Crystal & Case & Method & Remark & O 1s XPS binding energy shift vs. the mean over O atoms in the defect-free film [eV] \\
\hline
am-InGaZnO$_4$ & O atom (of a hydroxyl; neighbours In at 2.13 Å (which has 5 O), In at 2.17 Å (6 O); H at 0.985 Å; 0.98 Å from the defect) at an O vacancy holding two H (charge 0; as one H on metal and a hydroxyl; the missing O was bonded to 3 In; nearest metals In at 2.0 Å, In at 2.1 Å, In at 2.3 Å, Zn at 3.0 Å and Zn at 3.2 Å) & HSE06 ΔSCF on r2SCAN geometries & a learned potential made the glass; it may ionize in a larger cell; includes a lasting rearrangement of the glass & 1.10 \\